Simulation summary

Sn2OF2 (P42/nmc)
functional: r2SCAN shifted to the HSE06 gap
direct-transition absorption onset at α = 1 × 10⁴ cm⁻¹: 3.61 eV
calculated absorption edge offset above Eg: 0.53 eV
direct-transition absorption onset at α = 10 × 10⁴ cm⁻¹: 3.79 eV
direct optical absorption coefficient α at λ = 589 nm: 0.00 per μm
ideal solar cell efficiency for a 0.5 μm thick absorber with direct absorption only: 1.1 %

SrNbO2N (I4cm)
functional: DFT-r2SCAN
mh (∥ ab): 12 m_0
effective hole mass along the crystallographic c axis: 0.19 m_0

U2Mo3Si4 (P21/c)
functional: DFT-r2SCAN
elastic modulus c11: 257 GPa
elastic modulus c12: 127 GPa
elastic modulus c13: 99.8 GPa
elastic modulus c22: 271 GPa
elastic modulus c23: 89.8 GPa
elastic modulus c33: 310 GPa

Yb3Zn11 (Immm)
functional: DFT-r2SCAN
Yb-5d N(EF) per eV per Yb atom: 0.76
Yb-4f N(EF) per eV per Yb atom: 0.96
Zn-3d N(EF) per eV per Zn atom: 0.008